## intermetallic ScZn2Al3 (P6/mmm)
PET-OMat-S (machine-learned potential) results
G_Hill: 29.78 GPa
Young's modulus E in the Hill approximation: 78.91 GPa
stiffness matrix element C11: 116.8 GPa
stiffness matrix element C12: 58.87 GPa
stiffness matrix element C13: 43.71 GPa
stiffness matrix element C33: 150.3 GPa